DFT results

crystal, case, functional, remark, d(outermost film cations–first electrode plane) [angstrom], interface-plane rumpling on the electrode side [angstrom], electrode Bader charge (half nearest the interface) [e/nm²]
short-circuited TiN(111)/Hf0.5Zr0.5O2(001)/TiN(111) capacitor with a polar Pca2_1 film and N-terminated electrodes, "8 cation planes thick, ordered alloy, rock-salt TiN strained to fit the film, abrupt single-domain model, polarization counted from cubic fluorite, with 1 O removed for each outermost cation at its top interface, polarized away from the top interface, at the interface that the polarization points away from", r2SCAN+rVV10, not checked against measurements, 1.75, 0.19, -6.53